formula, symmetry, case, theory, remark, result
amorphous gallium-zinc oxide (1:1 Ga:Zn), -, "O atom (bonded to 2 Ga and 1 Zn; 2.62 Å from the defect) at interstitial H (charge -1; as a hydroxyl; nearest metals Zn at 2.2 Å, Zn at 2.5 Å, Ga at 2.7 Å, Ga at 2.8 Å and Ga at 3.0 Å)", HSE06 on r²SCAN geometries, such values missed their lab check; a learned potential made the glass; metals trap two of the electrons, ¹⁷O quadrupolar coupling constant C_Q 5.01 MHz
the aqueous cleavage of the Si-O bond of Si(OH)3-OPO(OH)2 (a cluster model of phosphosilicate glass) by HF with H3PO4, -, "3 further explicit waters, etchant at 1 mol/L, its parts already together, associative path", PBE0-D3(BJ)/SMD//B3LYP-D4, this method missed its lab check, activation free energy at 25 °C (largest rise from the reactants or any earlier minimum) 42.2 kJ/mol; lg(k/s⁻¹) per bond from Eyring theory at 25 °C and c(preassociated etchant) = 1 mol/L 5.4
polar orthorhombic Hf0.5Zr0.5O2(111) thin film (space group Pca2_1) with iridium (111) top and bottom electrodes shorted together, -, "6 cation planes thick, ordered alloy, fcc Ir strained to fit the film, abrupt single-domain model, polarization counted from cubic fluorite, with 1/2 O removed and 1/2 N added for each outermost cation at its top interface, polarized toward the top interface", r²SCAN+rVV10, the same calculation in HSE06 missed its lab check, EC − EF at the interface that the polarisation points away from 2.09 eV; electron Schottky barrier height with polarization pointing toward the interface 1.74 eV; hole Schottky barrier height with polarization pointing away from the interface 2.49 eV; Φp (P pointing toward the interface) 2.84 eV
reaction IrCp(CO)2* → IrCp(CO)* + CO* on Ir(111) precovered with 3.7 NH per nm², -, periodic surface cell of 1.61 square nanometres, harmonic transition-state theory on rev-vdW-DF2, "this method missed its lab check on clean surfaces' barriers; the layer has a lower arrangement that the search missed; the search may have missed a lower arrangement of the layer; may be too fast, as any rise to the separated fragments isn't counted", log10 of the unblocked reaction probability per gas-surface encounter at 300 °C (no blocking by the layer) 0.0
Q³ α-cristobalite SiO2(101) surface (4.9 SiOH nm⁻²), -, "band of the Mo-C stretch of C bonded to Mo and O (one mode per cell) at the reacting site after the step Mo(CO)6 → Mo(CO)5* + CO, slab model with a cell area of 1.6 nm²", r²SCAN+rVV10, such values missed their lab check in r2SCAN+rVV10; the product may have lower forms, wave number (harmonic) 485 1/cm; harmonic frequency with H replaced by D 485 1/cm
adsorbed NiN on Al-terminated Ni2Al3(10-11), -, -, r²SCAN+rVV10//rev-vdW-DF2, the same calculation in rev-vdW-DF2 missed its lab check, "E_f [reference phases: Ni(s), NH3(g), H2(g)] 0.63 eV"
gas-phase fragmentation MoCl5(hmds) → MoCl5 + hmds, -, hmds: bis(trimethylsilyl)amido, r²SCAN-D4//ωB97X-D3(BJ), not checked against measurements; the double hybrid and the other functionals disagree, bond dissociation energy (BDE) at 0 K 1.41 eV
amorphous indium-gallium oxide (3:1 In:Ga), -, "O atom (bonded to 2 In and 2 Ga; 3.62 Å from the defect) at an O vacancy holding one H (charge +1; as H on metal; the missing O was bonded to 4 In; nearest metals In at 1.9 Å, In at 2.3 Å, In at 2.6 Å, In at 2.8 Å and In at 3.3 Å)", LAK on r²SCAN geometries, such values missed their lab check; a learned potential made the glass, ¹⁷O quadrupolar coupling constant C_Q -2.18 MHz
monoclinic HfO2, -, "defect pair of substitutional C on the O site and substitutional Lu on the Hf site, q = 0, S = 1/2, 3-fold coordinated O site with a mean Hf–O distance of 2.08 Å, approximate C1 symmetry", HSE06 hybrid DFT, -, summed spin population Σρ(C) 0.72 electrons; summed spin population Σρ(Hf) 0.07 electrons; summed spin population Σρ(Lu) 0.00 electrons; summed spin population Σρ(O) 0.21 electrons
monoclinic ZrO2, -, "defect pair of substitutional Ge on the Zr site and substitutional Si on the Zr site, charge +1, C1 symmetry, local vibrational mode: the 2nd highest of 3, mainly a stretch of O-Si", r2SCAN meta-GGA, "its lab check passed, but had no case like this", wave number within the harmonic approximation 890 1/cm; harmonic LVM frequency ω with ³⁰Si instead of ²⁸Si as the defect Si atom 884 1/cm; harmonic vibrational frequency with ¹⁸O substituted for ¹⁶O at an O site 1.64 Å from the defect Si atom 858 1/cm
α-Al2O3, -, "defect pair of substitutional C on the O site and substitutional Si on the Al site, charge +1, spin 1, about C1 symmetry, nucleus: Al with 5 O at 1.84 to 1.98 Å and 1 C at 2.00 Å, 2.0 Å from the atom with the most spin", r²SCAN on HSE06 geometries, the isotropic part lacks core polarization, a_iso(²⁷Al) 16.1 MHz; ²⁷Al anisotropic hyperfine constant b (A∥ = a + 2b) 4.76 MHz
O/Pd(111) with 11.4 O atoms nm⁻² adsorbed on the originally clean surface, -, "reaction O(g) → O(surface), in-plane supercell area: 0.79 nm2", r²SCAN+rVV10, "this method missed its lab check; a rebuilt layer, which a real surface needn't reach; its electronic state is in doubt; r2SCAN+rVV10's magnetism here may be an artefact", ΔEr averaged over coverage from 0 to this value -3.82 eV
the reaction CH3CH2I* → CH3CHI* + H* on Ru(0001) precovered with 4.9 C2H5 per nm², -, 1.02 nm² cell, harmonic transition-state theory on RPBE//rev-vdW-DF2, "the layer has a lower arrangement that the search missed; the barrier may be too high, as the path starts above the reactants' lowest state; the layer rearranges into a higher form than its reference, and a lower one may exist; the search may have missed a lower arrangement of the layer; may be too fast, as any rise to the separated fragments isn't counted; a reactant or product has no intact minimum; the reactant is unbound in this method, so this means little", log10 of the forward rate coefficient in s⁻¹ at 200 °C -7.9; log10 of the forward rate coefficient in s⁻¹ at 300 °C -4.4; log10 of the forward rate coefficient in s⁻¹ at 400 °C -1.9
TiB2, P6/mmm, "interstitial Cl diffusion, at the energy maximum along the (001) in-plane migration path, 4 B and 2 Ti around Cl", r2SCAN meta-GGA, -, q_Bader(Cl) -1.11 e; QTAIM atomic basin volume of Cl 12.4 Å3
amorphous indium-zinc oxide (1:2 In:Zn), -, "Zn atom (neighbours O at 1.88, 1.98 and 2.01 Å; H at 1.68 Å; nearest metal Zn at 2.88 Å; 1.68 Å from the defect) at an O vacancy with two H 4.1 and 4.2 Å away (charge 0; as two H on metals; the missing O was bonded to 4 In; the metals nearest to the vacant site are In at 2.3 Å, In at 2.6 Å, In at 2.6 Å, In at 2.8 Å and Zn at 3.0 Å)", r2SCAN meta-GGA, not checked against measurements; a learned potential made the glass; with the core hole its sign may differ, "initial-state chemical shift of the Zn 1s binding energy from its mean in the defect-free film 0.33 eV; ΔEB(Zn 1s, initial state) with respect to the same site in the defect-free cell 0.03 eV"
amorphous In-Ga-Zn oxide (In:Ga:Zn = 1:1:4), -, "In atom (bonded to 5 O at 2.07 to 2.19 Å), defect-free, quenched sample 5", r2SCAN meta-GGA, "such values missed their lab check, which had only other elements; a learned potential made the glass", nuclear quadrupole interaction constant C_Q(¹¹⁵In) 94 MHz; asymmetry ηQ of the quadrupole coupling tensor 0.76